First-principles data

Within transition-state theory on r2SCAN+rVV10, the reaction SiH2Cl2(g) → SiH2Cl* + Cl* (dissociative adsorption) at two neighbouring rebonded atoms at a step's foot (bare Ge and bare Ge) on otherwise H-covered Si(001)-2×1 with rebonded SB steps (4.73 nm² cell) (remark: this method missed its lab check on barriers) is found to have a log10(rate/s⁻¹) per free site from the gas at 1 Torr, 400 °C of 2.8, a log10(rate/s⁻¹) per free site from the gas at 1 Torr, 600 °C of 2.5, a log10(rate/s⁻¹) per free site from the gas at 1 Torr, 800 °C of 2.4, a log10(rate/s⁻¹) per free site from the gas at 1 Torr, 1000 °C of 2.3, a base-10 logarithm of the rate constant (s⁻¹) at 400 °C, with the adsorbed state as the initial state of 10.8 and a base-10 logarithm of the rate constant (s⁻¹) at 600 °C, with the adsorbed state as the initial state of 11.0.
The etch step (*O)3SiBr + HCl(g) → (*O)2SiBrCl + *OH (HCl breaking the Si-O back bond) on (101)-oriented α-cristobalite SiO2 with 4.9 single surface silanol groups per square nanometer (in-plane cell area of 1.63 nm²) was studied in transition-state theory on rev-vdW-DF2//r2SCAN+rVV10 (remark: r2SCAN+rVV10 missed its lab check on barriers), where its log10(r/s⁻¹) for barrier crossing per vacant site from the gas at 1 Torr and 25 °C equals -22.0, its log10(r/s⁻¹) for barrier crossing per vacant site from the gas at 1 Torr and 250 °C equals -11.7, its log10(r/s⁻¹) for barrier crossing per vacant site from the gas at 1 Torr and 600 °C equals -6.2, its log10 of the forward rate constant (s⁻¹) at 25 °C, starting from the adsorbed reactant equals -16.9, its log10 of the forward rate constant (s⁻¹) at 250 °C, starting from the adsorbed reactant equals -4.6 and its log10 of the forward rate constant (s⁻¹) at 600 °C, starting from the adsorbed reactant equals 1.9.
The reaction SiH3(g) + H* → SiH4(g) (abstraction by a radical) at a surface Si atom on 4H-polytype SiC(11-20) covered by H (surface supercell of 1.07 nm²) was studied in transition-state theory on RPBE//r2SCAN+rVV10 (remark: r2SCAN+rVV10 missed its lab check on barriers; a barrierless path may exist), where its log10(rate/s⁻¹) per free site from the gas at 1 Torr, 1100 °C equals 4.5.
Within transition-state theory on HSE06-D3(BJ)//r2SCAN+rVV10 with a CCSD(T) cluster correction, the reaction Ge2H6(g) → GeH3* + GeH3* (dissociative adsorption) at two bonded surface atoms (bare Si and bare Si) on otherwise hydrogen-covered silicon (110) surface (surface supercell of 1.25 nm²) (remark: r2SCAN+rVV10 missed its lab check on barriers) is found to have a log10(rate/s⁻¹) per free site from the gas at 1 Torr, 400 °C of 0.7, a log10(rate/s⁻¹) per free site from the gas at 1 Torr, 600 °C of 1.0, a log10(rate/s⁻¹) per free site from the gas at 1 Torr, 800 °C of 1.2, a log10(rate/s⁻¹) per free site from the gas at 1 Torr, 1000 °C of 1.4, a base-10 logarithm of the rate constant (s⁻¹) at 400 °C, with the adsorbed state as the initial state of 8.5 and a base-10 logarithm of the rate constant (s⁻¹) at 600 °C, with the adsorbed state as the initial state of 9.5.
Within transition-state theory on RPBE//r2SCAN+rVV10, the ligand transfer F* + BCl3 → Cl* + BFCl2, which hands Cl to a top Al atom (originally bonded to 5 F) on fivefold-coordinated site on the α-AlF3 (01-12) surface (cell area 1.92 nm²) (remark: r2SCAN+rVV10 missed its lab check on barriers; a lower path may exist; the products lie above the transition state; the saddle may be that of another motion) is found to have a log10(rate/s⁻¹) per free site, from the gas at 1 Torr and 150 °C of -7.4, a log10(rate/s⁻¹) per free site, from the gas at 1 Torr and 250 °C of -5.8 and a log10(rate/s⁻¹) per free site, from the gas at 1 Torr and 350 °C of -4.8.
Within transition-state theory on r2SCAN+rVV10, the etch step (*Ge)3GeCl + MeOH(g) → (*Ge)3Ge(OCH3) + HCl(g) (MeOH replacing Cl) on slab of Ge(111) whose top-layer atoms are each capped with one Cl (in-plane cell area of 1.25 nm²) (remark: this method missed its lab check on barriers) is found to have a log10(r/s⁻¹) for barrier crossing per vacant site from the gas at 1 Torr and 25 °C of -15.7, a log10(r/s⁻¹) for barrier crossing per vacant site from the gas at 1 Torr and 250 °C of -8.9, a log10(r/s⁻¹) for barrier crossing per vacant site from the gas at 1 Torr and 600 °C of -5.1, a log10 of the forward rate constant (s⁻¹) at 25 °C, starting from the adsorbed reactant of -8.9 and a log10 of the forward rate constant (s⁻¹) at 250 °C, starting from the adsorbed reactant of -0.9.
The ligand transfer F* + SiCl2(CH3)2 → Cl* + SiFCl(CH3)2, which hands Cl to a top Sc atom (originally bonded to 5 F) on ScF3(100), fivefold site (cell area 1.62 nm²) was studied in transition-state theory on RPBE//r2SCAN+rVV10 (remark: r2SCAN+rVV10 missed its lab check on barriers), where its log10(rate/s⁻¹) per free site, from the gas at 1 Torr and 150 °C equals -16.0, its log10(rate/s⁻¹) per free site, from the gas at 1 Torr and 250 °C equals -13.2 and its log10(rate/s⁻¹) per free site, from the gas at 1 Torr and 350 °C equals -11.3.
Within transition-state theory on rev-vdW-DF2//r2SCAN+rVV10, the reaction Si2H6(g) + H* → SiH3* + SiH4(g) (exchange with a surface group; the molecule's Si atom gives one of its own H atoms to the leaving group, and takes the surface's) at a surface Si atom on hydrogen-terminated Si(001)-2×1 surface with one phosphorus atom just beneath the reaction site (surface supercell of 2.36 nm²) (remark: not checked against measurements) is found to have a log10(rate/s⁻¹) per free site from the gas at 1 Torr, 400 °C of -8.8, a log10(rate/s⁻¹) per free site from the gas at 1 Torr, 600 °C of -6.2, a log10(rate/s⁻¹) per free site from the gas at 1 Torr, 800 °C of -4.5, a log10(rate/s⁻¹) per free site from the gas at 1 Torr, 1000 °C of -3.3, a base-10 logarithm of the rate constant (s⁻¹) at 400 °C, with the adsorbed state as the initial state of -0.3 and a base-10 logarithm of the rate constant (s⁻¹) at 600 °C, with the adsorbed state as the initial state of 2.7.
Within transition-state theory on r2SCAN+rVV10, the ligand transfer F* + SiHCl(CH3)2 → Cl* + SiHF(CH3)2, which hands Cl to a top In atom (originally bonded to 6 F) on (01-12) surface of InF3 (cell area 1.17 nm²) (remark: this method missed its lab check on barriers) is found to have a log10(rate/s⁻¹) per free site, from the gas at 1 Torr and 150 °C of 3.7, a log10(rate/s⁻¹) per free site, from the gas at 1 Torr and 250 °C of 3.3, a log10(rate/s⁻¹) per free site, from the gas at 1 Torr and 350 °C of 3.0, a base-10 logarithm of the forward rate constant in s⁻¹ at 150 °C, with the adsorbed state as the initial state of 10.3, a base-10 logarithm of the forward rate constant in s⁻¹ at 250 °C, with the adsorbed state as the initial state of 10.9 and a base-10 logarithm of the forward rate constant in s⁻¹ at 350 °C, with the adsorbed state as the initial state of 11.3.
The etch step (*N)2(*NH)SiH + H2O(g) → (*N)2(*NH)Si(OH) + H2(g) (H2O replacing H) on β-Si3N4(0001) with surface group densities of 6.0 nm⁻² for NH2 and 6.0 nm⁻² for NH (in-plane cell area of 1.50 nm²) was studied in transition-state theory on HSE06-D3(BJ)//r2SCAN+rVV10 (remark: r2SCAN+rVV10 missed its lab check on barriers), where its log10(r/s⁻¹) for barrier crossing per vacant site from the gas at 1 Torr and 25 °C equals -24.5, its log10(r/s⁻¹) for barrier crossing per vacant site from the gas at 1 Torr and 250 °C equals -13.0, its log10(r/s⁻¹) for barrier crossing per vacant site from the gas at 1 Torr and 600 °C equals -6.8, its log10 of the forward rate constant (s⁻¹) at 25 °C, starting from the adsorbed reactant equals -22.2, its log10 of the forward rate constant (s⁻¹) at 250 °C, starting from the adsorbed reactant equals -7.1 and its log10 of the forward rate constant (s⁻¹) at 600 °C, starting from the adsorbed reactant equals 0.9.
Within transition-state theory on RPBE//r2SCAN+rVV10, the reaction SiH2Cl2(g) → SiHCl2* + H* (dissociative adsorption) at the two atoms of one dimer (bare Ge and bare Ge) on clean Ge0.875Sn0.125(001)-(2×1) at the in-plane lattice constant of Ge (−1.9% strain) (surface supercell of 2.56 nm²) (remark: r2SCAN+rVV10 missed its lab check on barriers; one random arrangement of the alloy) is found to have a log10(rate/s⁻¹) per free site from the gas at 1 Torr, 300 °C of -6.0, a log10(rate/s⁻¹) per free site from the gas at 1 Torr, 400 °C of -4.9 and a log10(rate/s⁻¹) per free site from the gas at 1 Torr, 500 °C of -4.1.
Within transition-state theory on rev-vdW-DF2//r2SCAN+rVV10, the etch step HCl(g) → Cl (on 1 Al) + H (on 1 O) (HCl splitting its H-Cl bond, starting over Al and O) on amorphous Al2O3 with an areal fluorine density of 7.2 atoms/nm² (in-plane cell area of 1.11 nm²) (remark: not checked against measurements; a lower path may exist; a surface atom is also pulled from its site; one patch of a glass that a learned potential made; the surface is metastable, as it has a lower form) is found to have a log10(r/s⁻¹) for barrier crossing per vacant site from the gas at 1 Torr and 250 °C of 4.9, a log10(r/s⁻¹) for barrier crossing per vacant site from the gas at 1 Torr and 600 °C of 4.1, a log10 of the forward rate constant (s⁻¹) at 25 °C, starting from the adsorbed reactant of 6.8, a log10 of the forward rate constant (s⁻¹) at 250 °C, starting from the adsorbed reactant of 9.5 and a log10 of the forward rate constant (s⁻¹) at 600 °C, starting from the adsorbed reactant of 10.9.